Simulation summary

When ZnO (F-43m) (+3.6% shear strain between [001] and [110]) is calculated with PBE+D4+U, the electron effective mass is 0.19 electron masses. In experiments on unstrained ZnO (wurtzite, P63mc), the electron mass is 0.27 m_e. When CsTlBr3 (Fm-3m) is calculated with r²SCAN, the electron effective mass is 0.23 electron masses. When HgZn$_5$Te$_6$ (Cm) (-3% biaxial strain in the (100) plane) is calculated with MS2, the electron effective mass is 0.09 electron masses. When CuAlAs2P2 (C2) is calculated with PBEsol, the electron effective mass is 0.26 electron masses. We ran revTPSS on ZrTiO$_4$ (Pmmn) and found that its electron effective mass is 0.95 electron masses. We ran PBEsol on GaAl$_2$As$_3$ (I$\bar{4}$m2) and found that its electron effective mass is 0.09 electron masses. When a 2D sheet of ZrSSe is calculated with PBEsol, the electron effective mass is 0.40 electron masses. When B$_3$N$_2$P (Imm2) (+0.8% uniaxial strain along [100]) is calculated with LDA, the electron effective mass is 0.30 electron masses. We ran PBE on Sc$_5$GaN$_6$ (C2/m) and found that its electron effective mass is 0.28 electron masses. We ran PBE+D3(BJ) on MgPbO$_2$ (P4mm) and found that its electron effective mass is 0.55 electron masses. We ran PBEsol on SrH4As2O8 (P-1) and found that its electron effective mass is 0.52 electron masses. We ran PBEsol on Zn2PI (P3m1) and found that its electron effective mass is 0.18 electron masses.